Within PBEsol+SOC, Ca2OsBiO6 (space group R-3) is found to have a magnetic moment of 0.25 μB per atom.